{"formula": "monoclinic Ge5Te6", "sg": "C2/m, No. 12", "case": "(20-1) face", "xc": "r2SCAN+D4", "surface energy γ [J/m^2]": 0.33}
{"formula": "Cs3LuI6", "sg": "C2", "case": "(11-2) surface", "xc": "r2SCAN+rVV10", "remark": "perhaps lowered by a distortion", "surface energy γ [J/m^2]": 0.15}
{"formula": "PbFCl-type LaSeF", "sg": "P4/nmm", "case": "(001) surface", "xc": "DFT-r2SCAN", "surface energy γ [J/m^2]": 0.45}
{"formula": "monoclinic LiGe3SbTe5", "sg": "Cm, No. 8", "case": "(31-2) face", "xc": "DFT-r2SCAN", "surface energy γ [J/m^2]": 0.24}
{"formula": "In4GeS4", "sg": "Pa-3", "case": "(100) surface", "xc": "DFT-r2SCAN", "surface energy γ [J/m^2]": 0.61}
{"formula": "NdMg4Ga2", "sg": "P42/mnm", "case": "(100) surface", "xc": "DFT-r2SCAN", "surface energy γ [J/m^2]": 1.03}
{"formula": "orthorhombic SrRuSi2", "sg": "Cmcm, No. 63", "case": "(131) face", "xc": "DFT-r2SCAN", "remark": "perhaps lowered by a distortion", "surface energy γ [J/m^2]": 1.03}
{"formula": "monoclinic InB3O6", "sg": "C2, No. 5", "case": "(021) face", "xc": "DFT-r2SCAN", "surface energy γ [J/m^2]": 0.92}